According to r²SCANh, NdAl3(BO3)4 in R32 has a static permittivity of 12.
According to HSE06 hybrid DFT, Zn2HfO4 in P4122 has a static permittivity of 15.
According to r²SCANh, monoclinic Al2 Ga1 Sb3 in Cc has a static permittivity of 12.
At the PBEsol+U level, tetragonal Ni1 O6 Rh1 Te1 in P42nm shows a static permittivity of 18.
At the r²SCAN+rVV10 level, hexagonal Ga1 Lu1 O3 in P63cm shows a static permittivity of 12.
At the r²SCANh level, cubic double perovskite Ba2ZnWO6 shows a static permittivity of 32. In experiments on it, the static permittivity is 28.1 (ceramic, at 8 GHz, sintered at 1340 C).
At the r²SCANh level, tetragonal Ga1 Na1 Te2 in I4/mcm shows a static permittivity of 17.
At the HSEsol level, Ba2ZnO2Cl2 in C2/m shows a static permittivity of 12.
According to r2SCAN meta-GGA, triclinic Al3 Ba3 N5 in P-1 has a static permittivity of 18.
At the r²SCAN+rVV10 level, cubic Ag3 Se4 Ta1 in P-43m shows a static permittivity of 6.
At the r²SCANh level, CaGe4O9 in C2 shows a static permittivity of 11.
According to r2SCAN meta-GGA, rhombohedral Li2 O6 Te1 Zr1 in R3 has a static permittivity of 20.
According to r²SCAN+D4, monoclinic Se2 Si1 in P21/c has a static permittivity of 6.
At the r²SCAN+U, with HSE06's ε∞ level, tetragonal F6 Mg2 Mn1 in P42/mnm shows a static permittivity of 6.
According to r²SCAN+rVV10, cubic Cu3 Ta1 Te4 in P-43m has a static permittivity of 9.
According to B3LYP, tetragonal Ba3 O7 Zr2 in I4/mmm has a static permittivity of 42.